crystal, symmetry, case, functional, remark, result
alpha-quartz germanium dioxide, "P3121, trigonal", strontium substituting for germanium (SrGe), DD-RSH-CAM, this charge state isn't settled, nearest-neighbor Sr-O distance (charge state -1) 2.27 Å; off-center displacement of Sr (charge state -1) 1.20 Å; nearest-neighbor Sr-O distance (charge state -2) 2.28 Å; off-center displacement of Sr (charge state -2) 0.26 Å
cubic scandium oxide, "Ia-3, cubic", "strontium substituting for scandium (SrSc), 8a site, CN = 6 (O), d_avg = 2.12 Å", r²SCAN, -, nearest-neighbor Sr-O distance (charge state 0) 2.37 Å; off-center displacement of Sr (charge state 0) 0.04 Å